Calculated properties

compound & symmetry & system & functional & mean transverse strain [%] \\
\hline
HfTiZr₂O₈ & I4̄2m & uniaxially strained by +1.5% along [001] & r2SCAN & -0.250 \\
Mg₂CdZn₂O₅ & R3m & uniaxially strained by +3% along [0001] & r2SCAN & -0.847 \\
Cd₃Zn₃Se₂Te₄ & P3m1 & uniaxially strained by +3% along [11̄00] & PBE & -0.871 \\
Ge₉Si & R3m & uniaxially strained by -1% along [112̄0] & LDA & 0.195 \\
CaCu5-type GdCo₅ & - & uniaxially strained by -3% along [0001] & PBE & 1.275 \\
WN & P6₃/mmc & uniaxially strained by +0.75% along [11̄00] & PBE & -0.184 \\
TiSnSe4 & P3m1 & +2.25% uniaxial strain along [0001] & PBE+D3(BJ) & -0.233 \\
BaSr₂O₃ & P3̄m1 & uniaxially strained by -2% along [0001] & PBEsol & 0.583 \\
InGa₂AlAs₄ & R3m & uniaxially strained by -2% along [0001] & PBE & 0.426 \\
CaPbTi₂O₆ & P4mm & uniaxially strained by -1.2% along [110] & PBEsol & 0.702 \\
Al₂PSb & P3m1 & uniaxially strained by -1% along [112̄0] & r2SCAN & 0.228 \\
Pt₂SnTe₆ & P3̄m1 & uniaxially strained by -1% along [11̄00] & PBE+D3(BJ) & 0.357 \\